Compound & Symmetry & Functional & Coherence length ξ of the defect-free superconductor calculated with the r2SCAN functional [nm] & Intrinsic London penetration depth calculated with r²SCAN [nm] & Electron–phonon coupling constant times mean square phonon energy [meV²] & Allen-Dynes logarithmic average frequency ω$_{ln}$ calculated with the r2SCAN functional [meV] \\
\hline
SrPtAl$_3$ & I4mm, No. 107 & r2SCAN & 5990 & 42 & 188.8 & 16.5 \\